DFT results

* ZrPtGe2 (Pmn21), (100) surface, 8.2 Å film: DFT (PBEsol) WF 4.18 eV
* (010) Nb₂S₅ surface (Pmmn, No. 59), 7.5 Å slab: DFT (PBE) WF 5.45 eV
* Bi2Sb2SeTe5, I substituting for Te (next to 1 Bi and 2 Sb) in a sheet, 20% I: DFT-LDA (remark: doubtful) WF 4.43 eV
* (100) LaCo₂B₂ surface (I4/mmm, No. 139), 3.6 Å slab: DFT (PBEsol) WF 3.55 eV
* Li3Al2 (R-3m), (0001) surface, 9.4 Å film: DFT (PBE) WF 4.17 eV
* (112̄0) TiP surface (P6₃/mmc, No. 194), 6.9 Å slab: DFT-LDA WF 4.61 eV
* (010) Ta₂AsP surface (Imm2, No. 44), 5.1 Å slab: DFT-LDA WF 4.76 eV
* (001) AgAl surface (I4₁/amd, No. 141), 6.3 Å slab: DFT (PBE) WF 4.36 eV
* (100) Ag₂CuIn surface (I4̄m2, No. 119), 4.0 Å slab: DFT (PBEsol) WF 4.28 eV
* (100) Pt₂GaSb surface (Pmn2₁, No. 31), 5.7 Å slab: WC WF 4.74 eV
* Ta2NbC3 (C2/m), (100) surface, 13.3 Å film: r2SCAN meta-GGA WF 3.48 eV
* (100) FeB-type TiSi surface (Pnma, No. 62), 9.7 Å slab: DFT (PBE) WF 2.97 eV
* (112̄0) Ta₂BP surface (R3̄m, No. 166), 5.0 Å slab: revPBE WF 4.20 eV
* (110) TaReS₂Te₂ surface (Imm2, No. 44), 5.1 Å slab: DFT (PBEsol) WF 4.83 eV
* MnSnH₃ (Cmcm, No. 63), nanosheet, thickness of 2 layers: DFT-LDA (remark: doubtful) WF 4.39 eV
* TiCr2Si6 (C222), (001) surface, 12.7 Å film: DFT (PBE) (remark: doubtful) WF 4.43 eV